Computed values

cubic Sc2O3 (space group No. 206), substitutional Cr impurity at the Sc site, substitutional site 8a, coordination number 6 with O ligands, mean bond length at the site 2.12 Å by DD-RSH-CAM (remark: this method missed its lab check) → maximum stable charge state 3 e, q_min (lowest stable charge state) -1 e
β-Si3N4(0001) covered with NH2 (6.0 nm⁻²) and NH (6.0 nm⁻²), cell's unreacted N-H bonds (22, held in place) around the step N-H* + SiMe2(NMe2)2 → N-SiMe2(NMe2)* + HNMe2, 1.5 nm² supercell by PBEsol Born charges (remark: not checked against measurements; rough, from few k-points) → ΣI_IR of their stretches (before the step, E ∥ surface normal) 230 km/mol
reaction Mo(cyclo[CCHCHCHCH])(Cp)* → Mo(Cp)* + cyclo[CCHCHCHCH]* on Mo(321) by harmonic transition-state theory on optB88-vdW//rev-vdW-DF2 (remark: the same calculation in rev-vdW-DF2 missed its lab check on barriers) → log10 k_fwd (s⁻¹) at 200 °C 9.2, log10 k_fwd (s⁻¹) at 300 °C 9.9, log10 k_fwd (s⁻¹) at 400 °C 10.3, log10 of the site-normalized backward rate constant in s⁻¹ at unit coverages, 300 °C 9.2
gaseous AsClBr2⁺, doublet, cation of: dibromochloroarsine by ωB97X-D3(BJ) → net atomic charge of arsenic in the Hirshfeld scheme 0.50 e, net atomic charge of chlorine in the Hirshfeld scheme 0.11 e, Hirshfeld atomic charge of each Br 0.20 e, spin population (Hirshfeld) of the arsenic atom 0.43, spin population (Hirshfeld) of the chlorine atom 0.15, Hirshfeld spin on each Br 0.21
the transition state of the gas-phase ligand exchange SiH(CH3)3 + Zn(C2H5)2 → Si(CH2CH3)(CH3)3 + ZnH(C2H5), singlet path by ωB97X-D3(BJ) → length of the developing zinc–hydrogen bond 1.64 Å, Zn–H Mayer bond order (forming bond) 0.59
Ru(0001) (clean surface), reaction Hthd → thd* + H* (by O-H scission; Hthd = 2,2,6,6-tetramethyl-3,5-heptanedione (enol)), 1.57 nm² surface unit cell by rev-vdW-DF2//r2SCAN+rVV10 (remark: r2SCAN+rVV10 missed its lab check on barriers) → barrier height measured from the adsorbed state 0.70 eV, transition-state energy relative to the separated reactants -1.19 eV
amorphous SiO2 with 4.1 OH per nm², reaction O-[C4H12NSi]* + RuCp2 → O-Ru(C5H5)* + [C4H12NSi]C5H5 (RuCp2 = bis(cyclopentadienyl)ruthenium) at a full inhibitor layer of bis(dimethylamino)dimethylsilane (bound by SiMe2(NMe2)2 + H* → SiC4H12N* + C2H7N; 2.1 per nm²), 1.45 nm² cell, gas at 10 Pa by transition-state theory on HSE06-D3(BJ)//r2SCAN+rVV10 (remark: not checked against measurements; a higher saddle may lie on the way; from a constrained structure, not a true saddle; one patch of a glass that a learned potential made; the slab has a lower form; with estimated vibrations) → log10(net TOF / s⁻¹) at 150 °C, without competing reactions -46.2, log10(net TOF / s⁻¹) at 250 °C, without competing reactions -37.5, log10(net TOF / s⁻¹) at 350 °C, without competing reactions -31.6
Al3Cu2 (space group No. 164) by RPBE (remark: not checked against measurements) → Schottky formation energy per f.u. (isolated vacancies) 1.28 eV, E_f of an antisite pair at infinite separation 1.35 eV, Cu Frenkel pair formation energy for well-separated defects 0.51 eV, Al Frenkel pair formation energy for well-separated defects 1.48 eV
gaseous H2CS, name: thioformaldehyde by r2SCAN-D4//ωB97X-D3(BJ) (remark: this method's mean absolute error is over its lab check's limit) → vertical ionisation energy (VIE) 9.17 eV
CH3I* dissociation to CH3* and I* on the Mo/N termination of β-Mo2N(001) by rev-vdW-DF2 → C-I separation at the saddle point for the dissociating bond 2.62 Å, magnitude of the imaginary vibrational wavenumber at the saddle point, slab kept rigid 156 cm^-1, net charge on the adsorbate at the saddle point (Bader partitioning) -0.37 e, zero-point vibrational energy correction to the forward reaction barrier -0.06 eV
O interstitial in low-density amorphous InGaZnO4 (4.75 g/cm³), mean value over the sites by r2SCAN (remark: a learned potential made the glass; not checked against measurements, and a related check on crystals missed; the RPA puts such levels lower in energy) → (2-/0) thermodynamic transition level below the conduction band edge 0.97 eV
TaN (space group No. 187), (11-20) surface, WC-type structure, 16.1 Å slab, with a stepped cut in a cell of 2.88 × 10.17 Å, on one of the slab's two faces, for the outermost Ta atom by r2SCAN (remark: r2SCAN probably overstates the clean faces' magnetism) → q_Bader 1.69 e, d_min(Ta–N), lower of 2 distinct values 2.064 Å, longer of the 2 distinct Ta–N nearest-neighbour distances 2.065 Å
h-BN-like Al0.75Sc0.25N with 12.5% In substitution on the cation sublattice, layers constrained to be planar, unstressed, disorder represented by a single Al30Sc12In6N48 quasirandom cell by LDA (remark: the same calculation in HSE06 missed its lab check) → theoretical VBM–CBM gap (counting any defect levels) 1.9 eV
hydroxylated monoclinic HfO2(-111) surface (2.3 terminal OH/nm², 2.3 bridging OH/nm²), Cl atom (in Cl3Hf; bonded to Hf, and to Hf of the surface; Cl-Hf 2.58 Å, Cl-surface Hf 2.73 Å) of the adsorbed product of the step O-H* + HfCl4 → O-HfCl3* + HCl, surface concentration Γ = 0.76 nm⁻² by HSE06 ΔSCF on r2SCAN+rVV10 geometries (remark: its lab check passed, but had no case like this; the product may have lower forms) → Cl 2p3/2 binding energy (referenced to the vacuum level of the adsorbate-free surface, calibrated to one measured line) 203.59 eV
Cu native-oxide surrogate, Cu2O(100) with 5.6 bridging OH per square nanometer, reaction O-H* + MoCl5 → O-MoCl4* + HCl at a full inhibitor layer of ethanol (bound by EtOH + OH* → C2H5O* + H2O; 5.6 per nm²), less one molecule per cell,, 1.43 nm² surface unit cell by r2SCAN+rVV10 (remark: not checked against measurements; an unconfirmed saddle) → transition-state energy relative to the separated reactants -1.01 eV, barrier height measured from the adsorbed state 0.91 eV, ΔETS, inhibited minus uninhibited surface, each at its best site 1.23 eV
WCl5 on the fully Si–H terminated 4H-SiC(0001) surface, associative (non-dissociative) adsorption at 1.02 nm⁻² by ωB97M-V//r2SCAN+rVV10 (remark: not checked against measurements) → E_slab+ads − E_slab − E_ads,free -0.44 eV
polar orthorhombic (Pca21) Hf0.5Zr0.5O2 with La on 12.5% of the cation sites and Ta on 12.5% of the cation sites, unstressed, a single quasi-random Hf12Zr12La4Ta4O64 supercell, uniform P reversal in which polar and spacer layers trade places by HSE06 on r2SCAN+rVV10 geometries (remark: the polar phase is strongly distorted; the band's highest image may be no saddle) → theoretical VBM–CBM gap (at the transition state) 5.4 eV
solid Ta(NMe2)4Cl, P21/c molecular crystal with 4 formula units in the primitive unit cell by r2SCAN+rVV10//rev-vdW-DF2 (remark: the same calculation in rev-vdW-DF2 missed its lab check on differences between like compounds) → static sublimation energy without vibrational contributions 107.1 kJ/mol, latent heat of sublimation at 298 K, estimated by subtracting 2RT from the static energy 102.2 kJ/mol
reaction Rh(MeCp)(chd)(g) + 6 (CH3)2NNH2(g) → Rh(s) + C6H6(g) + 6 CH3NCH2(g) + 6 HCN(g) + 21/2 H2(g), chd: 1,3-cyclohexadiene by optB88-vdW//rev-vdW-DF2 (remark: this method missed its lab check, putting depositions too far uphill) → ZPE-uncorrected reaction energy (electronic energies only) 9.79 eV, ΔrG at 200 °C, pi = 1 bar for every gas -4.67 eV, ΔrG at 300 °C, pi = 1 bar for every gas -7.05 eV, ΔrG at 400 °C, pi = 1 bar for every gas -9.47 eV
amorphous mixed oxide of indium, gallium and zinc in the atomic proportions 4:2:3, O atom (bonded to 2 In and 2 Zn; 3.64 Å from the defect) at interstitial H (charge -1; as a hydroxyl; nearest metals In at 2.6 Å, In at 2.7 Å, In at 3.0 Å, Zn at 3.0 Å and In at 3.2 Å) by r2SCAN (remark: such values missed their lab check; a learned potential made the glass; metals trap two of the electrons, and in HSE06 such forms are almost never as stable as charge +1) → nuclear quadrupole coupling constant C_Q of ¹⁷O 1.64 MHz, asymmetry parameter of the nuclear quadrupole interaction 0.19
AlN(10-10) (clean surface), etch step CH3Cl(g) → CH3 (on 1 Al and 1 N) + Cl (on 1 Al) (CH3Cl breaking its C-Cl bond), 0.93 nm² supercell by transition-state theory on rev-vdW-DF2//r2SCAN+rVV10 (remark: not checked against measurements) → log10 reaction rate (s⁻¹ per free site, from gas, 1 Torr, 250 °C) -0.3, log10 reaction rate (s⁻¹ per free site, from gas, 1 Torr, 600 °C) 1.0, log10 of the rate constant in s⁻¹ for passage from the adsorbed state through the TS at 25 °C -6.5, log10 of the rate constant in s⁻¹ for passage from the adsorbed state through the TS at 250 °C 1.6, log10 of the rate constant in s⁻¹ for passage from the adsorbed state through the TS at 600 °C 6.0
amorphous In-Ga-Zn oxide (In:Ga:Zn = 2:1:3), O atom (bonded to 1 Ga and 3 Zn; 3.09 Å from the defect) at an O vacancy (charge 0; the missing O was bonded to 2 In, 1 Ga and 1 Zn; nearest metals Ga at 1.7 Å, In at 2.1 Å, In at 2.4 Å, Zn at 2.7 Å and Zn at 2.9 Å) by r2SCAN (remark: such values missed their lab check; a learned potential made the glass; it may ionize in a larger cell) → nuclear quadrupole coupling constant C_Q of ¹⁷O 1.73 MHz, asymmetry parameter of the nuclear quadrupole interaction 0.20
the gas-phase dissociative electron attachment e⁻ + CoCp(CO)2 → Co(CO)2 + Cp⁻ by CCSD(T)//ωB97X-D3(BJ) (remark: not checked against measurements; some of this molecule's thresholds have a large triples correction) → thermodynamic threshold energy at 0 K 2.35 eV
the reaction Hf(CH3NCH2)(N(CH3)2)* → Hf(N(CH3)2)* + CH3NCH2* on Hf/N-terminated HfN(100) by rev-vdW-DF2 (remark: this method missed its lab check; the program warned about an electronic state; the saddle has no imaginary mode on a rigid slab) → energy barrier for the surface reaction from the adsorbed initial state 1.74 eV